compound & symmetry & system & theory & remark & energy of formation [eV] \\
\hline
rhombohedral La$_{2}$SeF$_{2}$Cl$_{2}$ & R$\bar{3}$m, rhombohedral & neutral selenium self-interstitial (Se$_{\mathrm{i}}$), 28-site supercell, all Δμ = 0 relative to the elemental phases & LDA & doubtful: it includes the strain energy of another functional's geometry & 1.78 \\
cubic Ba$_{4}$SrSn$_{3}$O$_{12}$ & Im$\bar{3}$m, cubic & neutral barium monovacancy (VBa), 40-site supercell, all Δμ = 0 relative to the elemental phases & r2SCAN & doubtful: it includes the strain energy of another functional's geometry & 9.82 \\
orthorhombic ZrBr$_{2}$Cl & Amm2, orthorhombic & neutral bromine monovacancy (VBr) (site 2 of 3), 32-site supercell, all Δμ = 0 relative to the elemental phases & PET-OMat-S (machine-learned potential) & doubtful: it includes the strain energy of another functional's geometry & 3.18 \\
cubic KBaCoH$_{6}$ & F$\bar{4}$3m, cubic & neutral hydrogen self-interstitial (H$_{\mathrm{i}}$), 36-site supercell, all Δμ = 0 relative to the elemental phases & LDA & doubtful: it includes the strain energy of another functional's geometry & 0.94 \\
trigonal ZrPt$_{3}$Se$_{5}$Te$_{3}$ & P3m1, trigonal & neutral selenium monovacancy (VSe) (site 1 of 5), 36-site supercell, all Δμ = 0 relative to the elemental phases & rVV10 & - & 1.70 \\
Al3BP2As2 & R3m & neutral B vacancy, 32-atom cell, from the pure elements & r2SCAN & doubtful & 1.02 \\
tetragonal ScTi$_{2}$Pt$_{9}$ & P4/mmm, tetragonal & neutral hydrogen interstitial (H$_{\mathrm{i}}$), 24-site supercell, all Δμ = 0 relative to the elemental phases & BEEF-vdW & - & 0.88 \\
monoclinic Hg$_{3}$Zn$_{3}$SeTe$_{5}$ & Pm, monoclinic & neutral mercury monovacancy (VHg) (site 2 of 3), 24-site supercell, all Δμ = 0 relative to the elemental phases & PBEsol & - & 1.51 \\
monoclinic Sr$_{3}$In$_{8}$Sn$_{3}$ & C2/m, monoclinic & neutral indium monovacancy (VIn) (5-fold site), 28-site supercell, all Δμ = 0 relative to the elemental phases & PET-OMAD-S (machine-learned potential) & - & 0.29 \\
monoclinic HgGa$_{4}$As$_{4}$S & Cm, monoclinic & neutral gallium monovacancy (VGa) (site 3 of 4), 30-site supercell, all Δμ = 0 relative to the elemental phases & PET-OMat-S (machine-learned potential) & - & 3.15 \\
trigonal Ca$_{2}$LaSe$_{3}$ & P$\bar{3}$m1, trigonal & neutral selenium self-interstitial (Se$_{\mathrm{i}}$), 24-site supercell, all Δμ = 0 relative to the elemental phases & PET-OMat-S (machine-learned potential) & - & 1.22 \\
monoclinic ordered Sn$_{0.5}$Ge$_{0.5}$Se & Cm, monoclinic & neutral selenium monovacancy (VSe) (site 3 of 8), 48-site supercell, all Δμ = 0 relative to the elemental phases & r2SCAN & doubtful: the cells may differ in a second way, such as a distortion that only some of them made, so their differences needn't come from the stated change & 2.45 \\
monoclinic Ta$_{2}$Ni$_{5}$ & C2/c, monoclinic & neutral nickel monovacancy (VNi) (11-fold site), Ni-rich limit, 28-atom supercell & HSE06 & doubtful: it includes the strain energy of another functional's geometry & 1.65 \\
tetragonal CaLa$_{2}$Si$_{2}$ & P4/mbm, tetragonal & neutral boron interstitial (B$_{\mathrm{i}}$), 30-site supercell, all Δμ = 0 relative to the elemental phases & HSE06 & doubtful: it includes the strain energy of another functional's geometry & 1.42 \\
orthorhombic NbTi$_{3}$O$_{8}$ & Pmm2, orthorhombic & neutral niobium-on-titanium antisite defect (NbTi) (site 3 of 3), 24-site supercell, all Δμ = 0 relative to the elemental phases & PBEsol & - & 2.17 \\
tetragonal KAuSe$_{2}$ & P4/mbm, tetragonal & neutral selenium monovacancy (VSe), 32-site supercell, all Δμ = 0 relative to the elemental phases & HSE06 & doubtful: it includes the strain energy of another functional's geometry & 1.57 \\
Co7Ni2 & P-31m & neutral Ni vacancy, 27-atom cell, Ni-rich & mBEEF & doubtful: it includes the strain energy of another functional's geometry & 1.44 \\
hexagonal ZrNi$_{2}$Zn$_{3}$ & P6/mmm, hexagonal & neutral zirconium-on-zinc antisite defect (ZrZn), 36-site supercell, all Δμ = 0 relative to the elemental phases & MACE-MPA-0 (machine-learned potential) & doubtful: the cell, or its vacuum, may be too small for this result & 0.00 \\
tetragonal La$_{2}$RhAu$_{3}$Zn$_{4}$ & P$\bar{4}$m2, tetragonal & neutral zinc-on-gold antisite defect (ZnAu) (4-fold site), 30-site supercell, all Δμ = 0 relative to the elemental phases & HSE06 & doubtful: it includes the strain energy of another functional's geometry & 0.49 \\
Ta4Cr3 & P6/mmm & neutral Ta vacancy (15-fold site), 28-atom cell, Cr-rich & MS0 & doubtful: it includes the strain energy of another functional's geometry & 4.78 \\
Ga5NAs4 & Imm2 & neutral Ga vacancy (next to 2 N), 30-atom cell, from the pure elements & PET-OMAD-S (machine-learned potential) & - & 2.18 \\
Mg6LaIn2 & P4/mmm & neutral La vacancy, 36-atom cell, from the pure elements & SevenNet-l3i5 (machine-learned potential) & - & 2.69 \\
orthorhombic Ga$_{3}$AlPSb$_{3}$ & Pmm2, orthorhombic & neutral phosphorus monovacancy (VP), 32-site supercell, all Δμ = 0 relative to the elemental phases & PBEsol & - & 2.94 \\
rhombohedral Sr$_{2}$SbBr & R$\bar{3}$m, rhombohedral & neutral bromine monovacancy (VBr), 28-site supercell, all Δμ = 0 relative to the elemental phases & r2SCAN & doubtful & 4.35 \\